First-principles data

Calculations on O9Sr2V3 (space group Cc) with r2SCAN+U yield a bulk modulus of 90 GPa.

Calculations on C3Lu2N6 (space group C2/m) with DFT (r2SCAN) yield a bulk modulus of 70 GPa.

Calculations on Co2O6Te (space group P42/mnm) with r2SCAN+U yield an average volume per atom of 10 Å^3/atom.

Calculations on BiFO2Zn (space group P4mm) with r2SCAN+D4 yield an average volume per atom of 14 Å^3/atom.

With DFT (r2SCAN), we obtain for N20Nb12Ta7 (space group P-6m2) a ΔH_f of -1.3 eV per atom.

With DFT (PBEsol), we obtain for the (001) surface of Lu4Sc11O21 (space group P-1) a γ_surf of 1.4 J/m².

With DFT (r2SCAN), we obtain for Co2Mg4O8Ti (space group I4/mmm) a maximum atomic magnetic moment μ_max of 2.50 μB, a net magnetization of 0.00 T and a FM stabilisation energy against the most favourable competing order of -130 meV per magnetic atom.

With G₀W₀@r2SCAN (with r2SCAN's spin-orbit coupling added), we obtain for Bi2F4O2Sr (space group I4/mmm) a computed spin-orbit-corrected G0W0 minimum direct gap of 4.51 eV and a computed G0W0+SOC direct–fundamental gap difference of 0.31 eV.

With DFT (r2SCAN), we obtain for the (001) surface plane of GeRu2Si (space group Pmma) a vacuum work function of 4.8 eV.

Calculations on HfN2Sc (space group R-3m) with DFT (r2SCAN) yield a ΔH_f of -2.1 eV per atom.

With DFT (r2SCAN), we obtain for Ba2Cl2H4Sr (space group I4/mmm) a bulk modulus of 37 GPa.

Calculations on Mo6Se8Th (space group R-3) with DFT (r2SCAN) yield a ΔH_f of -0.9 eV per atom.